formula; symmetry; case; method; remark; ΔE_f [eV]
Ga4Al3As7; P1; neutral As-on-Ga antisite (site 2 of 2), 42-atom cell, from the pure elements; DFT (r2SCAN); -; 2.36
Ba2ZnAl7; P-4m2; neutral Ba-site vacancy (V_Ba), 40-atom host supercell, chemical potentials taken from the elemental phases; r2SCAN+SOC; doubtful: it includes the strain energy of another functional's geometry; 3.56
Y9Al3N2; P-3m1; neutral Al-site vacancy (V_Al) (site 2 of 2), 28-atom host supercell, chemical potentials taken from the elemental phases; DFT (r2SCAN); -; 2.85
TaIrAl; P-62m; neutral Al on the Ta site (Al_Ta), 27-atom host supercell, chemical potentials taken from the elemental phases; DFT (r2SCAN); -; -0.12